Calculated properties

Compound, System, Method, Remark, Result
H_O (one H on an O site) in amorphous In-Ga-Zn oxide with In:Ga:Zn = 5:1:6, mean over sites, HISS, a learned potential made the glass; not checked against measurements, "reaction energy per H for filling the vacancy from H2 gas (negative = favorable), charge state 0 when empty and +1 when filled, Fermi level at the CBM -0.31 eV"
H_O (one H on an O site) in amorphous In-Ga-Sn oxide with In:Ga:Sn = 4:1:1, mean over sites, HSE06 hybrid DFT, a learned potential made the glass; not checked against measurements, "reaction energy per H for filling the vacancy from H2 gas (negative = favorable), charge state 0 when empty and +1 when filled, Fermi level at the CBM -0.55 eV; reaction energy per H for filling the vacancy from H2 gas (negative = favorable), charge state +2 when empty and +1 when filled, Fermi level at the CBM -0.17 eV"
V_O+2H complex in a-InGaZnO (In:Ga:Zn = 1:1:2), mean over sites, r2SCAN meta-GGA, a learned potential made the glass; not checked against measurements, "reaction energy per H for filling the vacancy from H2 gas (negative = favorable), charge state +2 when empty and 0 when filled, Fermi level at the CBM 0.09 eV"